Ge5Si2 (Cm, no. 8), neutral V_Si defect (site 1 of 4), supercell of 42 atoms, under germanium-rich conditions | SevenNet-l3i5 (machine-learned potential) | formation energy: 1.81 eV
Ti7Al (Fm-3m, no. 225), neutral V_Ti defect (next to 2 Al and 10 Ti), supercell of 32 atoms, under titanium-rich conditions | TM (remark: doubtful: it includes the strain energy of another functional's geometry) | formation energy: 2.46 eV